Computed values

Bis(cyclopentadienyl)ruthenium adsorbed on a full inhibitor layer of butylphosphonic acid (bound by BuPO3H2 → PC4H10O3* + ½ H2; 5.6 per nm²) on bare TiN(100) (1.78 nm² cell) was studied in optB88-vdW//r²SCAN+rVV10 (remark: not checked against measurements; its electronic state is in doubt), where its molecular adsorption energy (negative if bound) equals -0.57 eV.
Within rev-vdW-DF2//r²SCAN+rVV10, Si(NCO)4 adsorbed on amorphous SiO$_{2}$ with 4.1 OH/nm² (1.45 nm² cell) (remark: not checked against measurements; one patch of a glass that a learned potential made; the reference surface relaxed to a lower form; the slab has a lower form) is found to have a molecular adsorption energy (negative if bound) of -0.95 eV.
HfCl4 adsorbed on a full inhibitor layer of diethyl sulfide (bound by Et2S → C4H9S* + ½ H2; 2.7 per nm²), less one molecule per cell, on bare Cu(111) slab (1.48 nm² cell) was studied in r²SCAN+rVV10 (remark: not checked against measurements), where its molecular adsorption energy (negative if bound) equals -1.58 eV.
Tetrakis(dimethylamido)molybdenum adsorbed on amorphous Al$_{2}$O$_{3}$ with 7.2 OH/nm² (1.11 nm² cell) was studied in optB88-vdW//r²SCAN+rVV10 (remark: not checked against measurements; a lower, reacted state exists; a structure isn't fully relaxed; one patch of a glass that a learned potential made; the slab has a lower form), where its molecular adsorption energy (negative if bound) equals -1.55 eV.
H2 adsorbed on a full inhibitor layer of aniline (bound by aniline + OH* → C6H6N* + H2O; 3.9 per nm²) on amorphous Ta$_{2}$O$_{5}$ with 4.7 OH/nm² (1.27 nm² cell) was studied in rev-vdW-DF2//r²SCAN+rVV10 (remark: r2SCAN+rVV10 missed its lab check on layers' densities and losses; one patch of a glass that a learned potential made; the slab has a lower form), where its molecular adsorption energy (negative if bound) equals -0.04 eV.
Within optB88-vdW//r²SCAN+rVV10, MoO2Cl2 adsorbed on a full inhibitor layer of (dimethylamino)trimethylsilane (bound by SiMe3(NMe2) + H* → SiC3H9* + C2H7N; 2.5 per nm²), less one molecule per cell, on amorphous Si$_{2}$N$_{2}$O (1.7 NH$_{2}$/nm², 3.4 OH/nm², 3.4 NH/nm²) (1.18 nm² cell) (remark: not checked against measurements; one patch of a glass that a learned potential made; the slab has a lower form) is found to have a molecular adsorption energy (negative if bound) of -1.14 eV.
Within r²SCAN+rVV10, (dimethylamino)trimethylsilane adsorbed on Ru(0001), with a quarter layer of O in hcp hollows (2×2) (1.01 nm² cell) (remark: not checked against measurements) is found to have a molecular adsorption energy (negative if bound) of -1.21 eV.
Within optB88-vdW//r²SCAN+rVV10, dichlorobis(cyclopentadienyl)hafnium adsorbed on clean (001) surface of C54-type TiSi$_{2}$ (1.57 nm² cell) (remark: not checked against measurements; the adsorbed molecule has a nearly broken bond; the slab has a lower form) is found to have a molecular adsorption energy (negative if bound) of -2.37 eV.
Within HSE06-D3(BJ)//r²SCAN+rVV10, tricarbonyl(1,3-cyclohexadiene)ruthenium adsorbed on amorphous TiO$_{2}$ with 4.1 OH/nm² (1.46 nm² cell) (remark: not checked against measurements; one patch of a glass that a learned potential made) is found to have a molecular adsorption energy (negative if bound) of -1.12 eV.
Within r²SCAN+rVV10, HfI4 adsorbed on a full inhibitor layer of butylphosphonic acid (bound by BuPO3H2 → PC4H10O3* + ½ H2; 5.4 per nm²) on bare W(110) (1.48 nm² cell) (remark: not checked against measurements) is found to have a molecular adsorption energy (negative if bound) of -0.62 eV.
Within rev-vdW-DF2//r²SCAN+rVV10, bis(ethylcyclopentadienyl)ruthenium adsorbed on a full inhibitor layer of aniline (bound by aniline → C6H6N* + ½ H2; 2.0 per nm²) on bare Co(0001) slab (1.47 nm² cell) (remark: not checked against measurements; the inhibitors move aside, over an unknown barrier) is found to have a molecular adsorption energy (negative if bound) of -1.00 eV.
Within r²SCAN+rVV10, (benzene)(1,3-cyclohexadiene)ruthenium adsorbed on amorphous HfO$_{2}$ with 6.7 OH/nm² (1.19 nm² cell) (remark: not checked against measurements; one patch of a glass that a learned potential made) is found to have a molecular adsorption energy (negative if bound) of -1.24 eV.
3-hexyne adsorbed on amorphous WO$_{3}$, OH coverage 4.1 nm⁻² (native WOx model) (1.46 nm² cell) was studied in rev-vdW-DF2//r²SCAN+rVV10 (remark: not checked against measurements; one patch of a glass that a learned potential made), where its molecular adsorption energy (negative if bound) equals -0.83 eV.
Within rev-vdW-DF2//r²SCAN+rVV10, RuO4 adsorbed on NH$_{2}$/NH-terminated amorphous Si$_{3}$N$_{4}$ (4.3 NH$_{2}$/nm², 4.3 NH/nm²) (1.16 nm² cell) (remark: not checked against measurements; an electron probably moves on adsorption; its electronic state is in doubt; one patch of a glass that a learned potential made; the slab has a lower form) is found to have a molecular adsorption energy (negative if bound) of -0.70 eV.
Within rev-vdW-DF2//r²SCAN+rVV10, MoOCl4 adsorbed on a full inhibitor layer of bis(dimethylamino)dimethylsilane (bound by SiMe2(NMe2)2 → SiC6H17N2* + ½ H2; 2.0 per nm²), less one molecule per cell, on bare Mo(110) slab (1.54 nm² cell) (remark: not checked against measurements) is found to have a molecular adsorption energy (negative if bound) of -5.99 eV.
Tricarbonyl(trimethylenemethane)ruthenium adsorbed on a full inhibitor layer of bis(dimethylamino)dimethylsilane (bound by SiMe2(NMe2)2 + H* → SiC4H12N* + C2H7N; 2.3 per nm²), less one molecule per cell, on hydroxylated monoclinic ZrO2(-111), with 4.5 bridging OH per nm² (1.33 nm² cell) was studied in optB88-vdW//r²SCAN+rVV10 (remark: not checked against measurements), where its molecular adsorption energy (negative if bound) equals -1.12 eV.
Si2H6 adsorbed on Si(110) at 1 ML H coverage (one H on every top-layer Si) (1.25 nm² cell) was studied in r²SCAN+rVV10 (remark: not checked against measurements), where its molecular adsorption energy (negative if bound) equals -0.22 eV.
Within HSE06-D3(BJ)//r²SCAN+rVV10, acetic acid adsorbed on native cobalt oxide, modelled as wurtzite CoO(0001) with 5.7 bridging OH/nm² (1.40 nm² cell) (remark: not checked against measurements) is found to have a molecular adsorption energy (negative if bound) of -0.80 eV.